{"compound": "InGaZnO4 with an amorphous structure", "system": "O atom (bonded to 2 In and 1 Zn; 3.52 Å from the defect) at an O vacancy holding one H (charge -1; as H on metal; the missing O was bonded to 3 In and 1 Zn; nearest metals Zn at 1.5 Å, Zn at 1.7 Å, Zn at 1.8 Å, Zn at 2.4 Å and Zn at 3.2 Å)", "method": "r2SCAN", "remark": "not checked against measurements; a learned potential made the glass; metals trap two of the electrons, and in HSE06 such forms are almost never as stable as charge +1; includes a lasting rearrangement of the glass; without the cell's charged background, about 0.2 eV higher per unit of positive charge; with the core hole its sign may differ", "ΔEB(O 1s, initial state) with respect to the pristine-film O average [eV]": -0.46, "initial-state O 1s core-level shift (CLS) from the same atom's binding energy in the pristine structure [eV]": 0.16}